First-principles data

Formula; Case; Method; Remark; Result
amorphous Ga-Zn oxide (Ga:Zn = 2:1); Ga atom (bonded to 4 O at 1.81 to 1.87 Å) (the 4th highest in coupling of 4 such), defect-free, quenched sample 6; r2SCAN meta-GGA; "such values missed their lab check; a learned potential made the glass"; "⁷¹Ga quadrupolar coupling constant C_Q -14.9 MHz; η (EFG) 0.40"
amorphous In-Ga-Zn oxide (In:Ga:Zn = 2:3:1); "Ga atom (bonded to 5 O; 3.44 Å from the defect) at interstitial H (charge +1; as a hydroxyl; nearest metals Zn at 2.5 Å, In at 2.7 Å, Zn at 2.7 Å, In at 2.8 Å and Ga at 3.1 Å)"; HSE06 on r2SCAN geometries; "such values missed their lab check; a learned potential made the glass; includes a lasting rearrangement of the glass; the sign means little, as η is near 1"; ⁷¹Ga quadrupolar coupling constant C_Q -17.9 MHz
amorphous Ga₂O₃; "Ga atom (bonded to 4 O; 1.45 Å from the defect) at an O vacancy (charge +2; the missing O was bonded to 3 Ga; nearest metals Ga at 1.4 Å, Ga at 2.0 Å, Ga at 2.3 Å, Ga at 2.7 Å and Ga at 3.3 Å)"; r2SCAN meta-GGA; "such values missed their lab check; a learned potential made the glass"; "⁷¹Ga quadrupolar coupling constant C_Q -16.3 MHz; η (EFG) 0.50"
amorphous In-Ga-Zn oxide (In:Ga:Zn = 4:1:1); "Ga atom (bonded to 4 O; 2.85 Å from the defect) at an O vacancy with one H 4.2 Å away (charge -1; as H on metal; the missing O was bonded to 1 In and 2 Ga; the metals nearest to the vacant site are Zn at 1.7 Å, In at 1.8 Å, In at 2.3 Å, In at 2.4 Å and Ga at 3.5 Å)"; HSE06 on r2SCAN geometries; "such values missed their lab check; a learned potential made the glass; metals trap two of the electrons, and in HSE06 such forms are almost never as stable as charge +1"; ⁷¹Ga quadrupolar coupling constant C_Q 19.6 MHz
amorphous indium gallium zinc oxide with an atomic ratio of In:Ga:Zn = 2:1:1; "Ga atom (bonded to 5 O; 3.97 Å from the defect) at an O vacancy with one H 3.4 Å away (charge -1; as H on metal; the missing O was bonded to 3 In and 1 Zn; the metals nearest to the vacant site are Ga at 1.6 Å, In at 1.7 Å, In at 2.4 Å, Zn at 3.0 Å and In at 3.6 Å)"; LAK on r2SCAN geometries; "such values missed their lab check; a learned potential made the glass; metals trap two of the electrons, and in HSE06 such forms are almost never as stable as charge +1; the sign means little, as η is near 1"; ⁷¹Ga quadrupolar coupling constant C_Q -9.5 MHz
indium gallium oxide (amorphous, 1 In per 5 Ga); Ga atom (bonded to 4 O at 1.82 to 1.86 Å), melt-quench model no. 6, without defects; HSE06 on r2SCAN geometries; "such values missed their lab check; a learned potential made the glass"; ⁷¹Ga quadrupolar coupling constant C_Q 11.6 MHz
gallium zinc oxide (amorphous, 1 Ga per 2 Zn); Ga atom (bonded to 6 O at 1.90 to 2.30 Å), melt-quench model no. 5, without defects; HSE06 on r2SCAN geometries; "such values missed their lab check; a learned potential made the glass"; ⁷¹Ga quadrupolar coupling constant C_Q -17.4 MHz
indium gallium oxide (amorphous, 1 In per 2 Ga); Ga atom (bonded to 5 O at 1.90 to 2.01 Å), melt-quench model no. 4, without defects; HSE06 on r2SCAN geometries; "such values missed their lab check; a learned potential made the glass"; ⁷¹Ga quadrupolar coupling constant C_Q 19.4 MHz
amorphous In-Ga-Zn oxide (In:Ga:Zn = 1:4:1); "Ga atom (bonded to 4 O; 3.60 Å from the defect) at interstitial H (charge -1; as a hydroxyl; nearest metals In at 2.4 Å, Ga at 2.5 Å, Ga at 2.7 Å, In at 2.8 Å and In at 2.8 Å)"; r2SCAN meta-GGA; "such values missed their lab check; a learned potential made the glass; metals trap two of the electrons, and in HSE06 such forms are almost never as stable as charge +1; includes a lasting rearrangement of the glass"; "⁷¹Ga quadrupolar coupling constant C_Q 16.4 MHz; η (EFG) 0.05"
gallium zinc oxide (amorphous, 1 Ga per 1 Zn); "Ga atom (bonded to 4 O; 3.78 Å from the defect) at an O vacancy (charge 0; the missing O was bonded to 1 Ga and 2 Zn; nearest metals Ga at 1.4 Å, Zn at 1.5 Å, Zn at 1.8 Å, Ga at 3.3 Å and Ga at 3.4 Å)"; LAK on r2SCAN geometries; "such values missed their lab check; a learned potential made the glass"; ⁷¹Ga quadrupolar coupling constant C_Q -16.4 MHz
amorphous indium gallium zinc oxide with an atomic ratio of In:Ga:Zn = 1:3:2; "Ga atom (bonded to 4 O; 2.96 Å from the defect) at an O vacancy holding one H (charge +1; as H on metal; the missing O was bonded to 2 Ga and 2 Zn; nearest metals Zn at 1.7 Å, Ga at 1.9 Å, Ga at 2.3 Å, Zn at 2.4 Å and Ga at 3.4 Å)"; LAK on r2SCAN geometries; "such values missed their lab check; a learned potential made the glass"; ⁷¹Ga quadrupolar coupling constant C_Q -18.8 MHz
gallium zinc oxide (amorphous, 5 Ga per 1 Zn); "Ga atom (bonded to 5 O; 3.68 Å from the defect) at interstitial H (charge -1; as a hydroxyl; nearest metals Zn at 2.5 Å, Ga at 2.5 Å, Ga at 2.5 Å, Ga at 2.6 Å and Ga at 2.8 Å)"; LAK on r2SCAN geometries; "such values missed their lab check; a learned potential made the glass; metals trap two of the electrons; includes a lasting rearrangement of the glass"; ⁷¹Ga quadrupolar coupling constant C_Q -16.2 MHz